Crystal & Space group & Functional & Remark & Formation energy from the elements [eV per atom] \\
\hline
Bi3SbSeTe5 & #8 & SCAN & doubtful: it includes the strain energy of another functional's geometry & -0.15 \\
SnTiPb2O6 & #123 & DFT (r2SCAN) & - & -2.07 \\
Al2ScLuO6 & #155 & DFT (PBE) & - & -3.24 \\
ordered Ta0.5Nb0.5N & #25 & SCAN & - & -1.33 \\
VWZr2O8 & #65 & r²SCAN+rVV10 & - & -3.04 \\
Zn4Cu & #12 & MACE-MPA-0 (machine-learned potential) & - & -0.04 \\
La2FeAlO6 & P4/mmm & DFT (PBEsol) & - & -2.93 \\
WSr2O5 & #12 & DFT (PBEsol) & - & -2.66 \\